First-principles data

the transition state in the aqueous oxidation of the Ge-H bond of Ge(GeH3)3-H (a cluster model of germanium) by peracetic acid with HF, 3 further explicit waters, etchant at 1 mol/L, its parts already together, one-step oxidation; at this point: Ge-O forms, H-O forms, Ge-H breaks and O-O breaks
functional: ωB97M-V/SMD//B3LYP-D4
remark: probably too high, as this functional overestimates saddles with a long O-O bond
Wiberg bond order (WBO) of the germanium–hydrogen bond to the leaving group: 0.70
IAO charge on the central Ge atom: 0.05 e
partial charge on the leaving hydrogen from intrinsic atomic orbital analysis: 0.02 e
Ge-O Wiberg bond order (forming bond): 0.10